{"compound": "Fr2CaH4", "space_group": "I4/mmm", "method": "r2SCAN meta-GGA", "convex hull distance ΔE_hull [meV per atom]": 0.0, "volumetric mass density [g/cm3]": 4.80, "formation energy per atom including spin-orbit coupling [eV/atom]": -0.407}
{"compound": "GdBi3O4Br4", "space_group": "P4mm, tetragonal", "method": "r2SCAN+rVV10", "convex hull distance ΔE_hull [meV per atom]": 3, "cohesive energy per atom [eV/atom]": 4.21, "volumetric mass density [g/cm3]": 7.81, "formation energy per atom including spin-orbit coupling [eV/atom]": -1.652}
{"compound": "Cs4SnO4", "space_group": "P21/c", "method": "r2SCAN+rVV10", "convex hull distance ΔE_hull [meV per atom]": 0.0, "cohesive energy per atom [eV/atom]": 3.69, "volumetric mass density [g/cm3]": 5.23, "formation energy per atom including spin-orbit coupling [eV/atom]": -1.696}
{"compound": "AgClF2", "space_group": "P-1, triclinic", "method": "r2SCAN+rVV10", "convex hull distance ΔE_hull [meV per atom]": 104, "cohesive energy per atom [eV/atom]": 2.52, "volumetric mass density [g/cm3]": 3.77}